We ran DFT-r2SCAN on the (100) copper tantalum telluride surface (P$\bar{4}$3m) (remark: may be polar) and found that its surface energy is 0.53 J/m^2.
When BGa$_{7}$N$_{8}$O$_{16}$Zn$_{16}$ (Pm) is calculated with B3LYP, the magnetic moment is 0.00 μ_B/atom.